formula  symmetry  case  functional  result  experimental value
Cs2TiClBr5  I4mm  -  DFT (r2SCAN)  computed minimum vertical band gap 1.846 eV  -
SiSe2  P2_1/c, No. 14  ε_[010] = -3%, uniaxial  DFT (LDA)  computed E_g 2.09 eV  unstrained SiSe2 (phase not stated): band gap = 2.4 eV